DFT results

Formula & Space group & System & Functional & Result \\
\hline
ordered W$_{0.75}$Mo$_{0.25}$SSe & Pm & +1.5% uniaxial strain along [010], other dimensions held & PBE+D3(BJ) & mean distance to the nearest neighbour 2.447 Å; shortest distance from Se to its first shell of neighbours 2.522 Å; longest distance from Se to its first shell of neighbours 2.545 Å \\
zinc-blende AlAs & F-43m & -3% biaxial strain in the (001) plane, other dimensions held & DFT-r2SCAN & mean distance to the nearest neighbour 2.409 Å; shortest distance from Al to its first shell of neighbours 2.409 Å; longest distance from Al to its first shell of neighbours 2.409 Å \\
TiWO$_{5}$ & Amm2 & +3% biaxial strain in the (010) plane, other dimensions held & DFT (LDA) & mean distance to the nearest neighbour 1.905 Å; shortest distance from O to its first shell of neighbours 1.819 Å; longest distance from O to its first shell of neighbours 2.029 Å \\
Re3B & Cmcm & -2.25% biaxial strain in the (001) plane, other dimensions held & DFT-r2SCAN & mean distance to the nearest neighbour 2.191 Å; shortest distance from Re to its first shell of neighbours 2.178 Å; longest distance from Re to its first shell of neighbours 2.204 Å \\
PtNi$_{3}$GeSi$_{3}$ & Pm & +2.4% biaxial strain in the (010) plane, other dimensions held & DFT-PBEsol & mean distance to the nearest neighbour 2.350 Å; shortest distance from Ge to its first shell of neighbours 2.399 Å; longest distance from Ge to its first shell of neighbours 2.619 Å \\
layered perovskite Sr2RuO4 & I4/mmm & +1.5% shear strain between [100] and [001] & DFT-PBE & mean distance to the nearest neighbour 2.132 Å; shortest distance from Ru to its first shell of neighbours 1.942 Å; longest distance from Ru to its first shell of neighbours 2.096 Å \\
VTaO$_{4}$ & I-4m2 & -3% biaxial strain in the (110) plane, other dimensions held & DFT-PBEsol & mean distance to the nearest neighbour 1.937 Å; shortest distance from V to its first shell of neighbours 1.938 Å; longest distance from V to its first shell of neighbours 2.015 Å \\
ordered Mg$_{0.5}$Cd$_{0.5}$Se$_{0.25}$Te$_{0.75}$ & Fmm2 & +2.4% biaxial strain in the (001) plane, other dimensions held & DFT-PBEsol & mean distance to the nearest neighbour 2.724 Å; shortest distance from Te to its first shell of neighbours 2.823 Å; longest distance from Te to its first shell of neighbours 2.859 Å \\
ReSe10Sn2Ti2 & - & freestanding sheet & DFT-PBE & mean distance to the nearest neighbour 2.579 Å; height between the outermost atoms 3.292 Å; lattice constant a 6.309 Å; lattice constant b 18.41 Å; mean distance from the Re site to its 6 nearest neighbours 2.540 Å \\
Hf$_{3}$Nb$_{5}$C$_{2}$N$_{6}$ & Amm2 & +2% biaxial strain in the (001) plane, other dimensions held & DFT-r2SCAN & mean distance to the nearest neighbour 2.218 Å; shortest distance from N to its first shell of neighbours 2.197 Å; longest distance from N to its first shell of neighbours 2.398 Å \\
YCd$_{2}$Si$_{2}$ & P-3m1 & on the lattice of YAl2Si2 & DFT-PBEsol & mean distance to the nearest neighbour 2.605 Å; mean distance from the Cd site to its 4 nearest neighbours 2.588 Å \\
Na$_{4}$TiP$_{2}$O$_{9}$ & Cmme & +2.25% shear strain between [010] and [100] & DFT-PBEsol & mean distance to the nearest neighbour 1.773 Å; shortest distance from P to its first shell of neighbours 1.524 Å; longest distance from P to its first shell of neighbours 1.579 Å \\
PtSb & P6$_{3}$/mmc & on the lattice of NiSb & DFT-PBEsol & mean distance to the nearest neighbour 2.565 Å; mean distance from the Pt site to its 8 nearest neighbours 2.578 Å \\
ordered Ge$_{1.5}$Si$_{1.5}$N$_{4}$ & Pm & +3% shear strain between [100] and [010] & DFT-PBEsol & mean distance to the nearest neighbour 1.763 Å; shortest distance from N to its first shell of neighbours 1.731 Å; longest distance from N to its first shell of neighbours 1.869 Å \\
CsRbSnI6 & F-43m & +1.5% biaxial strain in the (111) plane, other dimensions held & DFT-PBEsol & mean distance to the nearest neighbour 3.142 Å; shortest distance from Sn to its first shell of neighbours 2.874 Å; longest distance from Sn to its first shell of neighbours 2.874 Å \\
MgMnSe2 & Cm & on the lattice of MgMnS2 & DFT-PBE & mean distance to the nearest neighbour 2.597 Å; mean distance from the Se site to its 6 nearest neighbours 2.624 Å \\
ordered PbHf$_{0.5}$Zr$_{0.5}$O$_{3}$ & P4mm & +2% biaxial strain in the (100) plane, other dimensions held & DFT-PBEsol & mean distance to the nearest neighbour 2.140 Å; shortest distance from Pb to its first shell of neighbours 2.540 Å; longest distance from Pb to its first shell of neighbours 2.565 Å \\
hcp Au & - & +3.6% shear strain between [1-100] and [0001] & DFT-PBE & mean distance to the nearest neighbour 2.912 Å; shortest distance from Au to its first shell of neighbours 2.912 Å; longest distance from Au to its first shell of neighbours 3.035 Å \\
ordered In$_{0.75}$Ga$_{0.25}$As & R3m & +3.6% uniaxial strain along [0001], other dimensions held & DFT-PBE & mean distance to the nearest neighbour 2.638 Å; shortest distance from Ga to its first shell of neighbours 2.550 Å; longest distance from Ga to its first shell of neighbours 2.612 Å \\
ZrC & Fm-3m & on the lattice of TiC & DFT-PBEsol & mean distance to the nearest neighbour 2.147 Å; mean distance from the Zr site to its 6 nearest neighbours 2.147 Å \\
WCrO$_{6}$ & - & atomically thin sheet & DFT-PBEsol & mean distance to the nearest neighbour 1.718 Å; height between the outermost atoms 6.084 Å; lattice constant a 3.581 Å; lattice constant b 3.837 Å; mean distance from the Cr site to its 5 nearest neighbours 1.834 Å \\
ordered In$_{0.75}$Ga$_{0.25}$Se & I-42m & on the lattice of In3GaS4 & DFT-r2SCAN & mean distance to the nearest neighbour 2.631 Å; mean distance from the Se site to its 2 nearest neighbours 2.502 Å \\
HfZr2TiO8 & P-42m & +1.5% uniaxial strain along [001], other dimensions held & DFT-PBEsol & mean distance to the nearest neighbour 2.000 Å; shortest distance from Zr to its first shell of neighbours 2.095 Å; longest distance from Zr to its first shell of neighbours 2.342 Å \\
PtFe & R-3m & +1.5% shear strain between [0001] and [1-100] & DFT-PBE & mean distance to the nearest neighbour 2.688 Å; shortest distance from Fe to its first shell of neighbours 2.688 Å; longest distance from Fe to its first shell of neighbours 2.728 Å \\
ordered W$_{0.75}$Mo$_{0.25}$O$_{3}$ & Cmmm & +4.5% shear strain between [001] and [100] & DFT (LDA) & mean distance to the nearest neighbour 1.891 Å; shortest distance from W to its first shell of neighbours 1.892 Å; longest distance from W to its first shell of neighbours 1.901 Å \\
L12 Ni3Ge & Pm-3m & on the lattice of Ni3Si & DFT-PBEsol & mean distance to the nearest neighbour 2.448 Å; mean distance from the Ge site to its 12 nearest neighbours 2.448 Å \\
Si$_{3}$C$_{5}$ & Cm & on the lattice of Ge3C5 & rev-vdW-DF2 & mean distance to the nearest neighbour 1.620 Å; mean distance from the Si site to its first shell of neighbours 1.965 Å \\
AgAlO$_{2}$ & P6$_{3}$/mmc & +1.5% biaxial strain in the (0001) plane, other dimensions held & DFT-PBEsol & mean distance to the nearest neighbour 1.977 Å; shortest distance from Ag to its first shell of neighbours 2.095 Å; longest distance from Ag to its first shell of neighbours 2.095 Å \\
HfTi3Si4 & Pm & +0.75% shear strain between [100] and [010] & DFT-r2SCAN & mean distance to the nearest neighbour 2.493 Å; shortest distance from Hf to its first shell of neighbours 2.636 Å; longest distance from Hf to its first shell of neighbours 2.867 Å \\
TiMoN2 & P-3m1 & on the lattice of ZrMoN2 & DFT-PBEsol & mean distance to the nearest neighbour 2.223 Å; mean distance from the Ti site to its 6 nearest neighbours 2.214 Å \\
brucite MgH2O2 & P-3m1 & +4.5% shear strain between [0001] and [1-100] & PBE+D3(BJ) & mean distance to the nearest neighbour 1.195 Å; shortest distance from Mg to its first shell of neighbours 2.092 Å; longest distance from Mg to its first shell of neighbours 2.101 Å \\
ordered RbI$_{0.5}$Br$_{0.5}$ & P4/mmm & on the lattice of Cs2IBr & DFT-PBE & mean distance to the nearest neighbour 3.901 Å; mean distance from the Rb site to its 14 nearest neighbours 4.187 Å \\